First-principles data

ordered In0.375Ga0.625Se0.625S0.375 (P3m1) was studied in r²SCAN+D3(BJ), where its direction-averaged hole mass mh (harmonic mean) equals 0.383 m_0.
intermetallic VAu6Zn (P4/mmm) was studied in rMS-RPBEl, where its density of states within about 0.4 eV of the Fermi energy equals 0.577 states/eV per atom and its maximum atom-resolved spin moment equals 2.501 μB.
Tl4Se5Te (I4/m) (at 2 GPa) was studied in HSE06, where its calculated Eg equals 0.0 eV.
Os2Ni9As (osmium nickel arsenide) (P4/mmm) was studied in PET-OMat-S (machine-learned potential) (remark: without LO-TO splitting), where its highest optical phonon frequency at Γ equals 248 1/cm.